Simulation summary

ScSbSeTe₂ (R3m) by PET-OMat-S+D3(BJ) (machine-learned potential) -> bulk modulus B0 36 GPa